Computed values

Task: estimate the r2SCAN meta-GGA result for MgFeGe in #129.
Answer: max. atomic moment 2.69 μB, magnetization 0.61 T, absolute value of the spin polarization at EF 9 % and magnetic energy difference ΔE = E_other − EFM (lowest-energy other order) 6 meV per magnetic atom

Task: estimate the r2SCAN+U result for NiSnSi2O7 in #5.
Answer: max. atomic moment 1.74 μB, magnetization 0.00 T and magnetic energy difference ΔE = E_other − EFM (lowest-energy other order) -1 meV per magnetic atom

Task: estimate the r2SCAN meta-GGA result for ordered Zr0.5Ti0.5 in #187.
Answer: max. atomic moment 0.80 μB, magnetization 0.02 T, absolute value of the spin polarization at EF 3 % and magnetic energy difference ΔE = E_other − EFM (lowest-energy other order) -13 meV per magnetic atom

Q: What does r2SCAN meta-GGA give for Co2NbSb in #225?
A: The max. atomic moment is 1.36 μB, the magnetization is 0.00 T, the absolute value of the spin polarization at EF is 0.00 % and the magnetic energy difference ΔE = E_other − EFM (lowest-energy other order) is -56 meV per magnetic atom.

Q: What does r2SCAN+U give for Lu2BiGa3Mo2O12 in I41/acd (remark: the magnetic order is undecided)?
A: The max. atomic moment is 1.77 μB, the magnetization is 0.00 T and the magnetic energy difference ΔE = E_other − EFM (lowest-energy other order) is -2 meV per magnetic atom.

Q: What does r2SCAN+U give for Na2MgCrO4 in #7?
A: The max. atomic moment is 1.54 μB, the magnetization is 0.22 T and the magnetic energy difference ΔE = E_other − EFM (lowest-energy other order) is 1 meV per magnetic atom.

Task: estimate the r2SCANh result for Mn2Ti3SnO12 in #35.
Answer: max. atomic moment 2.56 μB, magnetization 0.00 T and magnetic energy difference ΔE = E_other − EFM (lowest-energy other order) -2 meV per magnetic atom

Q: What does r2SCAN meta-GGA give for Y4Sc7ZrO16 in #6 (remark: the magnetic order is undecided)?
A: The max. atomic moment is 0.35 μB, the magnetization is 0.05 T and the absolute value of the spin polarization at EF is 9 %.

Q: What does r2SCAN meta-GGA give for Lu3ZrN4 in #194 (remark: the magnetic order is undecided)?
A: The max. atomic moment is 0.21 μB, the magnetization is 0.00 T, the absolute value of the spin polarization at EF is 0.00 % and the magnetic energy difference ΔE = E_other − EFM (lowest-energy other order) is -3 meV per magnetic atom.

Task: estimate the r2SCAN meta-GGA result for V2ReMn in #225.
Answer: max. atomic moment 2.65 μB, magnetization 0.04 T and absolute value of the spin polarization at EF 26 %

Task: estimate the r2SCAN+U result for Zn3Mn5O8 in #81.
Answer: max. atomic moment 4.02 μB, magnetization 0.00 T and magnetic energy difference ΔE = E_other − EFM (lowest-energy other order) -118 meV per magnetic atom

Q: What does r2SCAN meta-GGA give for TbNi4Au in #216 (remark: 4f moments left out)?
A: The max. atomic moment is 0.41 μB, the magnetization is 0.19 T, the absolute value of the spin polarization at EF is 71 % and the magnetic energy difference ΔE = E_other − EFM (lowest-energy other order) is 5 meV per magnetic atom.

Q: What does r2SCAN meta-GGA give for FeCo2Be in #225?
A: The max. atomic moment is 2.74 μB, the magnetization is 1.48 T, the absolute value of the spin polarization at EF is 44 % and the magnetic energy difference ΔE = E_other − EFM (lowest-energy other order) is 120 meV per magnetic atom.

Task: estimate the r2SCAN+rVV10 result for Ta2Fe4ZnSn in P4/mmm.
Answer: max. atomic moment 2.16 μB, magnetization 0.00 T, absolute value of the spin polarization at EF 0.00 % and magnetic energy difference ΔE = E_other − EFM (lowest-energy other order) -178 meV per magnetic atom

Task: estimate the r2SCAN+U result for barium cuprate (BaCuO2) in #63.
Answer: max. atomic moment 0.55 μB, magnetization 0.00 T and magnetic energy difference ΔE = E_other − EFM (lowest-energy other order) -163.6 meV per magnetic atom

Q: What does r2SCAN+U give for Ba2Fe2GeO7 in P21?
A: The max. atomic moment is 3.75 μB, the magnetization is 0.00 T and the magnetic energy difference ΔE = E_other − EFM (lowest-energy other order) is -130 meV per magnetic atom.

Q: What does r2SCAN meta-GGA give for Gd2CdO4 in #227?
A: The max. atomic moment is 6.85 μB, the magnetization is 0.00 T and the magnetic energy difference ΔE = E_other − EFM (lowest-energy other order) is -4 meV per magnetic atom.

Task: estimate the r2SCAN+U result for LaGdCuO4 in Pbcm.
Answer: max. atomic moment 6.84 μB, magnetization 0.00 T and magnetic energy difference ΔE = E_other − EFM (lowest-energy other order) -92 meV per magnetic atom

Q: What does r2SCAN meta-GGA give for TmFe6Al6 in #71 (remark: 4f moments left out; the magnetic order is undecided)?
A: The max. atomic moment is 2.31 μB, the magnetization is 0.77 T, the absolute value of the spin polarization at EF is 1 % and the magnetic energy difference ΔE = E_other − EFM (lowest-energy other order) is 4 meV per magnetic atom.

Q: What does r2SCAN+U give for Gd2CuTiO6 in #26 (remark: the magnetic order is undecided)?
A: The max. atomic moment is 6.86 μB, the magnetization is 0.03 T and the magnetic energy difference ΔE = E_other − EFM (lowest-energy other order) is -6 meV per magnetic atom.

Task: estimate the r2SCAN+U result for Ba2CuWO6 in #36 (remark: the magnetic order is undecided).
Answer: max. atomic moment 0.67 μB, magnetization 0.08 T and magnetic energy difference ΔE = E_other − EFM (lowest-energy other order) 0.2 meV per magnetic atom

Q: What does r2SCAN meta-GGA give for Cs2CrH5 in #123?
A: The max. atomic moment is 2.23 μB, the magnetization is 0.00 T and the magnetic energy difference ΔE = E_other − EFM (lowest-energy other order) is -45 meV per magnetic atom.

Q: What does r2SCAN+U give for CuO in P3221?
A: The max. atomic moment is 0.64 μB, the magnetization is 0.00 T and the magnetic energy difference ΔE = E_other − EFM (lowest-energy other order) is -46 meV per magnetic atom.
Measurements on CuO (monoclinic, C2/c) find an ordered moment of 0.6 μB (for Cu).

Q: What does r2SCAN meta-GGA give for HfZr2C2 in #164?
A: The max. atomic moment is 0.08 μB, the magnetization is 0.00 T, the absolute value of the spin polarization at EF is 0.00 % and the magnetic energy difference ΔE = E_other − EFM (lowest-energy other order) is -6 meV per magnetic atom.